| Compound | Space group | Case | Functional | Perpendicular strain ε<sub>⊥</sub> along the (001) normal [%] |
|---|---|---|---|---|
| tetragonal Li<sub>4</sub>NbO<sub>4</sub> | I4/m | biaxial ε<sub>∥</sub> = +2%, (001) plane | PBEsol | -1.552 |